DFT results

compound & space group & theory & remark & alloy formation enthalpy from the C2 parent compounds In₂Ga₃AlAs₆ and In₂Ga₃AlP₆ [meV/atom] \\
\hline
In2Ga3AlAs5P & P1 & PBE+D3 & doubtful: it includes the strain energy of another functional's geometry & 2.167 \\